PBEsol+D3(BJ) run on Cd1 Rb1 Sb1 [P6_3/mmc, No. 194] (remark: doubtful: it relaxed to a cell whose proportions differ from the given one's by over 8%) finished: hole eff. mass (directional harmonic avg.) = 0.048 mₑ
hybrid DFT (HSE06) run on Al3 As3 In1 Sb1 [P3m1, No. 156] (remark: without LO-TO splitting) finished: maximum zone-center phonon frequency (no LO-TO splitting) = 376 cm-1
DFT (r2SCAN) run on In3 N1 P2 [P6_3mc, No. 186] finished: mass per unit volume = 5.248 g cm⁻³, avg. NN distance rNN = 2.360 Å, lattice parameter a = 3.962 Å, c-axis lattice parameter = 19.57 Å, avg. 1NN shell distance (In site) = 2.421 Å
DFT (r2SCAN) run on Rb2K2BeAsP [R3m] finished: atomic volume = 35.5 Å^3/atom
DFT (PBEsol) run on LaRuSi [P4/nmm] finished: bulk modulus K = 80 GPa
TASK run on Ag1 As1 Ba2 [R-3m, No. 166] (remark: doubtful) finished: hole eff. mass (directional harmonic avg.) = 1.918 mₑ
SevenNet-0 (machine-learned potential) run on P1 Sc2 Sn1 [R-3m, No. 166] finished: elastic constant C44 = 18.23 GPa, Hill-averaged Poisson ratio = 0.399, vL (polycrystal) = 5.069 km/s, aggregate shear-wave velocity VS = 2.075 km/s, Debye temperature from elastic constants = 250.3 K
SevenNet-0 (machine-learned potential) run on C1 In2 O1 [I-42d, No. 122] finished: modulus of rigidity (Hill average) = 33.81 GPa, Hill Young's modulus EH = 91.53 GPa, elastic constant C11 = 128.4 GPa, elastic constant C12 = 91.82 GPa, elastic constant C13 = 89.10 GPa, elastic constant C33 = 141.6 GPa
hybrid DFT (HSE06) run on Ga2 Pd1 [Fm-3m, No. 225] finished: bulk modulus K = 105 GPa
hybrid DFT (HSE06) run on BaNi2Si [Pmmn] finished: bulk modulus K = 67 GPa
PET-OMAD-S (machine-learned potential) run on S4 V1 Y1 [I4_1/a, No. 88] finished: atomic volume = 20.8 Å^3/atom
DFT (PBEsol) run on zinc-blende gallium antimonide [F-43m, No. 216] finished: orientation-averaged phonon thermal conductivity at 300 K = 31.74 W/m-K, mean phonon thermal conductivity κph at 300 K, excluding phonon-isotope scattering = 32.59 W/m-K [measured: thermal conductivity 0.35 W/(cm K) (cubic, 298 K)]